Calculated properties

formula, symmetry, system, method, result
1T-S2V, #164, "substitutional F on the S site, x_F = 12.5%", rVV10, density of states N(E) averaged over approximately E_F ± 0.4 eV 0.571 states/eV per atom; spin polarization around the Fermi energy -0.40 %; net spin magnetization integrated over the cell 3.244 μB; largest on-site spin moment 0.957 μB
strontium palladium zinc phosphide Sr2Pd4ZnP3, #115, "substitutional Cd on the Pd site (site 1 of 3), 1/16 substitution", r2SCAN+rVV10, density of states N(E) averaged over approximately E_F ± 0.4 eV 0.425 states/eV per atom
CrSnO2, R-3m, "neutral Cr vacancy, 28-atom cell", r²SCAN, density of states N(E) averaged over approximately E_F ± 0.4 eV 0.276 states/eV per atom; spin polarization around the Fermi energy 64.88 %; net spin magnetization integrated over the cell 16.17 μB; largest on-site spin moment 2.437 μB
calcium palladium gold silicide Ca2Pd3AuSi4, #115, "substitutional In on the Au site, 1/4 substitution", HSE, density of states N(E) averaged over approximately E_F ± 0.4 eV 0.353 states/eV per atom